Calculated properties

r2SCAN gives LuAu2In2 (I4/mmm) (on the lattice of LaAu2In2) a density of states within about 0.2 eV of the Fermi level of 0.442 states/eV per atom, a Drude plasma energy (mean over directions) of 6.007 eV, a Drude plasma energy (in the basal plane) of 6.121 eV, a Drude plasma energy (along c) of 5.772 eV, a resistivity times mean free path, ρλ (mean over directions) of 12.36 10⁻¹⁶ Ω m² and a resistivity times mean free path, ρλ (in the basal plane) of 11.83 10⁻¹⁶ Ω m².